Computed values

r²SCAN with independent particles and HSE06's gap, at 589 nm gives rutile germanium oxide (space group P42/mnm) (gap: HSE06, wavelength: 589, thickness: 500) a refractive index n at 589 nm (below the direct band gap) of 1.934 and a refractive-index anisotropy Δn at 589 nm (when below the direct energy gap) of 0.074.